Calculations on I substituting for Te (6-fold site) in a sheet of SnBi2Te4 (6.25% I) with PBE (remark: doubtful) yield a net spin magnetisation per cell of 0.000 Bohr magnetons and a maximum local spin moment of 0.000 Bohr magnetons.
With LDA, we obtain for a neutral cadmium-site vacancy (V(Cd)) in Cd3S4Zn (P-43m, #215) (periodic cell with 32 atoms) (remark: doubtful: the moment doesn't fit the electron count, so bands are partly filled on this k-mesh) a net spin magnetisation per cell of 0.717 Bohr magnetons and a maximum local spin moment of 0.064 Bohr magnetons.
Calculations on a neutral rhodium antisite on the scandium site (Rh(Sc)) in CsCl-type RhSc (periodic cell with 32 atoms) with LDA (remark: doubtful: the moment doesn't fit the electron count, so bands are partly filled on this k-mesh) yield a net spin magnetisation per cell of 1.079 Bohr magnetons and a maximum local spin moment of 0.253 Bohr magnetons.
Calculations on a neutral yttrium antisite on the indium site (Y(In)) in antiperovskite CInY3 (periodic cell with 35 atoms) with r²SCAN (remark: doubtful: the moment doesn't fit the electron count, so bands are partly filled on this k-mesh) yield a net spin magnetisation per cell of 5.128 Bohr magnetons and a maximum local spin moment of 1.046 Bohr magnetons.
Calculations on a substitutional chlorine impurity at the sulfur site (Cl(S)) (site 5 of 5) in S5Se3TiZr3 (P3m1, #156) (with 6.67% chlorine) with LDA (remark: doubtful) yield a net spin magnetisation per cell of 0.000 Bohr magnetons and a maximum local spin moment of 0.000 Bohr magnetons.
With r²SCAN, we obtain for a neutral silicon-site vacancy (V(Si)) in 2H-silicon carbide (periodic cell with 36 atoms) a net spin magnetisation per cell of 2.001 Bohr magnetons and a maximum local spin moment of 0.366 Bohr magnetons.
Calculations on a neutral Ba interstitial in BaThBr6 (Pmma) (32-atom cell) with rVV10 (remark: doubtful) yield a net spin magnetisation per cell of 2 Bohr magnetons.
Calculations on a substitutional palladium impurity at the cobalt site (Pd(Co)) in CoHfNiSi2 (I-4m2, #119) (substituted fraction x = 1/5) with PBEsol (remark: doubtful) yield a net spin magnetisation per cell of 2.185 Bohr magnetons.
Calculations on a substitutional phosphorus impurity at the oxygen site (P(O)) (next to 4 Zn) in MgO4Zn3 (P-4m2, #115) (substituted fraction x = 1/16) with B3LYP (remark: doubtful) yield a net spin magnetisation per cell of 1 Bohr magnetons.
Calculations on a substitutional carbon impurity at the boron site (C(B)) in boron arsenide (I-4m2, #119) (6.25% C-doped, under -0.8% (001) epitaxial strain) with PBE (remark: doubtful) yield a net spin magnetisation per cell of 0.331 Bohr magnetons and a maximum local spin moment of 0.029 Bohr magnetons.
With LDA, we obtain for a neutral zinc-site vacancy (V(Zn)) (next to 3 S and 1 Se) in SSeZn2 (R3m, #160) (periodic cell with 28 atoms) a net spin magnetisation per cell of 0.000 Bohr magnetons and a maximum local spin moment of 0.000 Bohr magnetons.
With PBE+D3(BJ), we obtain for a neutral antimony-site vacancy (V(Sb)) (3-fold site) in Bi2S3Sb2Te3 (Cm, #8) (periodic cell with 30 atoms) (remark: doubtful: the moment doesn't fit the electron count, so bands are partly filled on this k-mesh) a net spin magnetisation per cell of 0.616 Bohr magnetons and a maximum local spin moment of 0.084 Bohr magnetons.
Calculations on the neutral hydrogen interstitial (H(i)) in nickel oxide (R-3m, #166) (periodic cell with 28 atoms) with PBEsol (remark: doubtful: the moment doesn't fit the electron count, so bands are partly filled on this k-mesh) yield a net spin magnetisation per cell of 0.807 Bohr magnetons and a maximum local spin moment of 1.250 Bohr magnetons.
Calculations on a substitutional yttrium impurity at the zirconium site (Y(Zr)) (site 1 of 2) in HfO8Zr3 (P-4m2, #115) (with 16.7% yttrium) with PBE (remark: doubtful) yield a net spin magnetisation per cell of 0.998 Bohr magnetons.
With RPBE, we obtain for a substitutional indium impurity at the zirconium site (In(Zr)) in reidite (zirconium silicate) (with 25% indium) a net spin magnetisation per cell of 1 Bohr magnetons and a maximum local spin moment of 0.073 Bohr magnetons.
With LDA, we obtain for a neutral boron-site vacancy (V(B)) (site 2 of 2) in boron nitride (P-6m2, #187) (periodic cell with 36 atoms) (remark: doubtful: the moment doesn't fit the electron count, so bands are partly filled on this k-mesh) a net spin magnetisation per cell of 0.741 Bohr magnetons and a maximum local spin moment of 0.112 Bohr magnetons.
Calculations on a neutral phosphorus-site vacancy (V(P)) (site 2 of 2) in AsGa4P3 (Amm2, #38) (periodic cell with 32 atoms) with PBE (remark: doubtful: the moment doesn't fit the electron count, so bands are partly filled on this k-mesh) yield a net spin magnetisation per cell of 0.881 Bohr magnetons and a maximum local spin moment of 0.068 Bohr magnetons.
Calculations on a substitutional fluorine impurity at the oxygen site (F(O)) (next to 3 Ca and 3 Sr) in CaO3Sr2 (P-3m1, #164) (-2.4% biaxial strain in the (0001) plane (cubic {111}), 1 in 12 substituted) with PBE (remark: doubtful) yield a net spin magnetisation per cell of 0.433 Bohr magnetons and a maximum local spin moment of 0.020 Bohr magnetons.
Calculations on N substituting for O (next to 2 Si) in TiSi2O6 (C222) (4.17% N) with PBEsol yield a net spin magnetisation per cell of 1 Bohr magnetons and a maximum local spin moment of 0.487 Bohr magnetons.
With optB88-vdW, we obtain for As substituting for Te in TiRuTe (F-43m) (1 in 8) (remark: doubtful) a net spin magnetisation per cell of 0.041 Bohr magnetons and a maximum local spin moment of 0.005 Bohr magnetons.
Calculations on a neutral tellurium-site vacancy (V(Te)) in rock salt barium telluride (Fm-3m, #225) (periodic cell with 32 atoms) with PBE (remark: doubtful: the moment doesn't fit the electron count, so bands are partly filled on this k-mesh) yield a net spin magnetisation per cell of 0.750 Bohr magnetons and a maximum local spin moment of 0.008 Bohr magnetons.
Calculations on a substitutional gallium impurity at the calcium site (Ga(Ca)) in Ca4O5Zn (I4/m, #87) (with 8.33% gallium) with PBE+D3(BJ) yield a net spin magnetisation per cell of 0.926 Bohr magnetons and a maximum local spin moment of 0.231 Bohr magnetons.
Calculations on a substitutional indium impurity at the silicon site (In(Si)) in Hf3N8Si3 (R3, #146) (substituted fraction x = 1/6) with PBEsol yield a net spin magnetisation per cell of 1 Bohr magnetons and a maximum local spin moment of 0.359 Bohr magnetons.
Calculations on As substituting for S (site 2 of 4) in HfSn3S8 (P2/m) (6.25% As) with vdW-DF2 (remark: doubtful) yield a net spin magnetisation per cell of 0.226 Bohr magnetons and a maximum local spin moment of 0.090 Bohr magnetons.
Calculations on a neutral oxygen-site vacancy (V(O)) (site 2 of 5) in AlO6Pb2Ta (Pmm2, #25) (periodic cell with 40 atoms) with LAK yield a net spin magnetisation per cell of 0.001 Bohr magnetons and a maximum local spin moment of 0.000 Bohr magnetons.
Calculations on a substitutional bismuth impurity at the germanium site (Bi(Ge)) in MgAgAs-type GePtTi (substituted fraction x = 1/8) with r²SCAN (remark: doubtful) yield a net spin magnetisation per cell of 0.478 Bohr magnetons and a maximum local spin moment of 0.068 Bohr magnetons.
With r²SCAN, we obtain for a neutral In vacancy in zinc-blende InP (F-43m) (32-atom cell) (remark: doubtful: the moment doesn't fit the electron count, so bands are partly filled on this k-mesh) a net spin magnetisation per cell of 1.889 Bohr magnetons and a maximum local spin moment of 0.236 Bohr magnetons.
With PBE+U, we obtain for a neutral O vacancy (site 2 of 2) in InFe3O6 (R3) (40-atom cell) a net spin magnetisation per cell of 20 Bohr magnetons and a maximum local spin moment of 4.168 Bohr magnetons.
With HSE06@PBE, we obtain for a substitutional selenium impurity at the chlorine site (Se(Cl)) in potassium chloride (substituted fraction x = 1/16) a net spin magnetisation per cell of 1 Bohr magnetons and a maximum local spin moment of 0.351 Bohr magnetons.
With PBE, we obtain for a neutral zinc antisite on the tellurium site (Zn(Te)) (next to 1 Cd and 3 Zn) in CdTe2Zn (P3m1, #156) (periodic cell with 36 atoms) (remark: doubtful) a net spin magnetisation per cell of 0.250 Bohr magnetons and a maximum local spin moment of 0.024 Bohr magnetons.
Calculations on a neutral nitrogen-site vacancy (V(N)) (site 4 of 4) in Ge2N4Si (P2_1/m, #11) (periodic cell with 28 atoms) with PBE (remark: doubtful: the moment doesn't fit the electron count, so bands are partly filled on this k-mesh) yield a net spin magnetisation per cell of 0.729 Bohr magnetons and a maximum local spin moment of 0.101 Bohr magnetons.
Calculations on a neutral calcium-site vacancy (V(Ca)) in calcium disilicide (P4_332, #212) (periodic cell with 24 atoms) with HSEsol (remark: doubtful) yield a net spin magnetisation per cell of 0.000 Bohr magnetons.